Calculated properties

PET-MAD-S 1.6 (machine-learned potential) run on TiVGe₂ in R-3m, No. 166 finished: bulk modulus B0 = 109 GPa